Calculated properties

According to r2SCAN+SOC, Rh2IrPt6 [P-1] has a rhodium orbital moment m_orb for the [−0.15 1 −0.60] spin direction of 0.026 Bohr magnetons, an iridium orbital moment m_orb for the [−0.15 1 −0.60] spin direction of 0.081 Bohr magnetons, a rhodium orbital moment m_orb for the [1 0.59 0.55] spin direction of 0.034 Bohr magnetons and an iridium orbital moment m_orb for the [1 0.59 0.55] spin direction of 0.063 Bohr magnetons.
According to r2SCAN with HSE06 band edges, Ba on Y's site in Ba2Y(CO3)2F3 [Pbcn] (in the growth that favours it most) (remark: further charges may be stable) has a defect formation energy at the valence band maximum (q = 0) of 1.41 eV and a defect formation energy at the valence band maximum (q = -1) of 3.16 eV.
At the r2SCAN+SOC level, Hg4CdS5 [P3m1] (remark: The undoped crystal's own electrons and holes change the coefficient by 10 μV/K or more up to 10¹⁹ per cm³ at 300 K, up to 10²⁰ at 600 K and up to 10²⁰ at 900 K, and the second set's often at heavier doping and lower temperature too. Those values, of which some even have their sign reversed, hang on the gap, and on giving electrons and holes the same relaxation time. r2SCAN usually makes a gap too narrow) shows an intrinsic Scc(300 K) of -167 μV K⁻¹, an intrinsic Scc(600 K) of -132 μV K⁻¹ and an intrinsic Scc(900 K) of -101 μV K⁻¹.
According to DFT-r2SCAN, the 193Ir Mössbauer spectrum of Y2IrPd3In2 [P3m1] has an iridium quadrupole splitting Δ of -0.75 mm/s, an electric field gradient (EFG) Vzz at iridium nuclei of -4.87 ×10²¹ V/m² and an iridium electric field gradient (EFG) asymmetry parameter of 0.00.
At the r2SCAN+rVV10 with HSE06 band edges level, SmRh (110) (Pm-3m) on a SrO (100) (Fm-3m) substrate (remark: this method failed a lab check: a barrier's change between two metals on one substrate; 4f levels left out) shows a Schottky barrier Φn of 1.35 eV.
According to DFT-r2SCAN, the 193Ir Mössbauer spectrum of Cr2Co3Ir3 [P-6m2] has an iridium quadrupole splitting Δ of -1.67 mm/s, an electric field gradient (EFG) Vzz at iridium nuclei of -10.8 ×10²¹ V/m² and an iridium electric field gradient (EFG) asymmetry parameter of 0.07.
According to HSE06+SOC, holes in Sc3PbB [Pm-3m] has a Seebeck coefficient S at T = 300 K and doping concentration 1e+18 cm⁻³ of 15 μV K⁻¹, a Seebeck coefficient S at T = 300 K and doping concentration 1e+19 cm⁻³ of 16 μV K⁻¹, a Seebeck coefficient S at T = 300 K and doping concentration 1e+20 cm⁻³ of 24 μV K⁻¹ and a Seebeck coefficient S at T = 300 K and doping concentration 1e+21 cm⁻³ of 41 μV K⁻¹.
At the r2SCAN+rVV10 level, Au3TaTe4 [P-43m] shows an electric field gradient (EFG) Vzz at gold nuclei of -12.8 ×10²¹ V/m², a gold electric field gradient (EFG) asymmetry parameter of 0.00, a size of the Au NMR quadrupolar coupling CQ of 169 MHz and a highest nuclear quadrupole resonance frequency of gold of 84.4 MHz.
According to DFT-r2SCAN, Li2PdH5 [Cmcm] has a daylight transmission at 10 nm thickness of 72 %.
At the DFT-r2SCAN level, Nb4AuC2Sb [P-6m2] shows an electric field gradient (EFG) Vzz at gold nuclei of -36.5 ×10²¹ V/m², a gold electric field gradient (EFG) asymmetry parameter of 0.00, a size of the Au NMR quadrupolar coupling CQ of 483 MHz, a highest nuclear quadrupole resonance frequency of gold of 242 MHz and an electric field gradient (EFG) Vzz at carbon nuclei of 0.01 ×10²¹ V/m².
According to DFT-HSE06, N replacing Te in BaGaAlTe4 [P4/nbm] (remark: further charges may be stable) has an acceptor ionization energy (0/-1) of 0.30 eV and a (0/-1) thermodynamic transition level below the conduction band edge of 1.36 eV.
At the r2SCAN+SOC level, Ca2Mn(BO3)2 [C2/m] shows a manganese orbital moment m_orb for the [0.65 −0.02 1] spin direction of 0.002 Bohr magnetons and a manganese orbital moment m_orb for the [−0.61 1 0.79] spin direction of 0.002 Bohr magnetons.
According to r2SCAN+SOC, FeNi14Al [Amm2] has an orbital contribution to the Fe magnetic moment with spins oriented along the c axis of 0.054 Bohr magnetons and a Fe orbital moment for magnetization along the b axis of 0.055 Bohr magnetons.
According to DFT-r2SCAN, CeCu2Al5 [Immm] has an average interband contribution to Im(ε) in the 800–2500 nm range of 41.
According to r2SCAN with HSE06 band edges, interstitial Si in Ca5Si2O8(CO3) [P21/c] (in the growth that favours it most) (remark: further charges may be stable) has a defect formation energy at the valence band maximum (q = +3) of -1.39 eV and a defect formation energy at the valence band maximum (q = +2) of 0.11 eV.
According to DFT-r2SCAN, Y2Sc2BiP [I4mm] has a Weiss temperature of 277 K and a spin-wave velocity along the fastest direction of 44 km/s.